Calculated properties

CaGaSn (P6<sub>3</sub>/mmc); DFT-r2SCAN; resistivity rise at 300 K: 0.35 % per K; resistivity at 77 K: 8.3 μΩ cm; resistivity of 8nm wire along best of three axes at 300 K: 100 μΩ cm; current weighted mean free path at 300 K: 24 nm; Drude lifetime at 300 K: 39 fs; electronic thermal conductivity by Wiedemann Franz at 300 K: 16 W/(m K)
Ba<sub>2</sub>Nb<sub>2</sub>O<sub>7</sub> (C2/m); DFT-r2SCAN; highest polar longitudinal frequency: 904 cm-1
V<sub>2</sub>P<sub>5</sub>O<sub>16</sub> (P2/c); r2SCAN+U (remark: has imaginary modes); most imaginary phonon frequency: -130 cm-1
MgAl<sub>2</sub>GeN<sub>4</sub> (I-42m), holes; HSE06 + SOC; Seebeck coefficient at 600 K (doping 1e+18 per cm³): 833 μV/K; Seebeck coefficient at 600 K (doping 1e+19 per cm³): 635 μV/K; Seebeck coefficient at 600 K (doping 1e+20 per cm³): 437 μV/K; Seebeck coefficient at 600 K (doping 1e+21 per cm³): 245 μV/K